DFT results

amorphous HfO<sub>2</sub> with 6.7 OH/nm², reaction O-H* + TiCl4 → O-TiCl3* + HCl, 1.19 nm² slab cell, gas phase at 10 Pa; transition-state theory on r²SCAN+rVV10 (remark: this method missed its lab check on sticking probabilities; one patch of a glass that a learned potential made); base-10 logarithm of the reverse rate coefficient in s⁻¹ at 250 °C: 8.2; log10 of the reaction probability at 250 °C: 0.0
clean W(110), reaction Mo(cht)(CO)3 → Mo(cht)(CO)2* + CO* (Mo(cht)(CO)3 = tricarbonyl(cycloheptatriene)molybdenum) at a full inhibitor layer of 3-hexyne (bound by hexyne → C6H9* + ½ H2; 3.4 per nm²), less one molecule per cell,, 1.48 nm² slab cell, gas phase at 10 Pa; transition-state theory on r²SCAN+rVV10 (remark: not checked against measurements; a spectator ligand has slipped on or left its metal; from a constrained structure, not a true saddle; the rate leaves out the wait in a deeper state, so may be far too fast; the top may be a constrained point on the way into the layer; with estimated vibrations); base-10 logarithm of the reverse rate coefficient in s⁻¹ at 250 °C: -11.8
amorphous Si3N4 with 4.3 NH2 and 4.3 NH per nm², reaction N-H* + Mo(NtBu)2(NMe2)2 → N-Mo(NtBu)2(NMe2)* + HNMe2 (Mo(NtBu)2(NMe2)2 = bis(tert-butylimido)bis(dimethylamido)molybdenum) at a full inhibitor layer of butanal (bound by butanal → C4H8O*; 0.9 per nm²), 1.16 nm² cell, gas at 10 Pa; transition-state theory on rev-vdW-DF2//r²SCAN+rVV10 (remark: not checked against measurements; its edge-sharing tetrahedra may be unusually reactive; one patch of a glass that a learned potential made; the slab has a lower form; with estimated vibrations); base-10 logarithm of the reverse rate coefficient in s⁻¹ at 250 °C: 9.1; log10 of the reaction probability at 250 °C: -6.4
amorphous Al2O3 with 7.2 OH per nm², reaction WF6 → WF5* + F* at a full inhibitor layer of bis(dimethylamino)dimethylsilane (bound by SiMe2(NMe2)2 + H* → SiC4H12N* + C2H7N; 1.8 per nm²), 1.11 nm² cell, gas at 10 Pa; transition-state theory on HSE06-D3(BJ)//r²SCAN+rVV10 (remark: not checked against measurements; a product has no bond to the surface, and might desorb; a surface atom is drawn up, over an unknown barrier; from a constrained structure, not a true saddle; one patch of a glass that a learned potential made; other bonds change too; the slab has a lower form; the top may be a constrained point on the way into the layer; with estimated vibrations); base-10 logarithm of the reverse rate coefficient in s⁻¹ at 400 °C: -3.3
clean Ru(0001), reaction HfCp(NMe2)3 → C11H22HfN3* + H* (by C-H scission; HfCp(NMe2)3 = (cyclopentadienyl)tris(dimethylamido)hafnium) at a full inhibitor layer of HCOOH (bound by HCOOH → CHO2* + ½ H2; 7.6 per nm²), 1.57 nm² slab cell, gas phase at 10 Pa; transition-state theory on r²SCAN+rVV10 (remark: not checked against measurements; a product has no bond to the surface, and might desorb; an unconfirmed saddle; the inhibitors move aside, over an unknown barrier; with estimated vibrations); base-10 logarithm of the reverse rate coefficient in s⁻¹ at 250 °C: 12.9
amorphous SiO2 with 4.1 OH per nm², reaction O-H* + MoCp2H2 → O-MoH(C5H5)2* + H2 (MoCp2H2 = bis(cyclopentadienyl)dihydridomolybdenum), 1.45 nm² cell, gas at 10 Pa; transition-state theory on optB88-vdW//r²SCAN+rVV10 (remark: r2SCAN+rVV10 missed its lab check on sticking probabilities; a higher saddle may lie on the way; one patch of a glass that a learned potential made; the reference surface relaxed to a lower form; the slab has a lower form; the surface rearranged as it relaxed); base-10 logarithm of the reverse rate coefficient in s⁻¹ at 250 °C: -0.2; log10 of the reaction probability at 250 °C: -3.2
clean TiN(100) surface, reaction [C6H18NSi2]* + MoO2Cl2 → Cl* + [C6H18NSi2]MoO2Cl* at a full inhibitor layer of hexamethyldisilazane (bound by SiMe3(NHSiMe3) → Si2C6H18N* + ½ H2; 1.7 per nm²), 1.78 nm² slab cell, gas phase at 10 Pa; transition-state theory on rev-vdW-DF2//r²SCAN+rVV10 (remark: not checked against measurements; a lower path may exist; from a constrained structure, not a true saddle; in the adsorbed product the ligand only bridges to the surface; its electronic state is in doubt; the top may be a constrained point on the way into the layer; with estimated vibrations); base-10 logarithm of the reverse rate coefficient in s⁻¹ at 400 °C: -4.1
clean Mo(110), reaction Mo(NMe2)4 → C8H23MoN4* + H* (by C-H scission; Mo(NMe2)4 = tetrakis(dimethylamido)molybdenum), 1.12 nm² slab cell, gas phase at 10 Pa; transition-state theory on r²SCAN+rVV10 (remark: this method missed its lab check on sticking probabilities; other bonds change too; with estimated vibrations); base-10 logarithm of the reverse rate coefficient in s⁻¹ at 250 °C: -4.7; log10 of the reaction probability at 250 °C: 0.0